DFT results

formula, system, theory, remark, Fermi level above the amorphous Al2O3 VBM at which charge states +1 and 0 have equal formation energy [eV]
S-decorated O vacancy near the interface of amorphous Al2O3 on amorphous SiO2, distance from interface 1 into the amorphous Al2O3: 0.6 Å, TASK, one site in one model; a metastable level in HSE06; the glass itself may hold the carrier; the same calculation in HSE06 missed its lab check, 0.56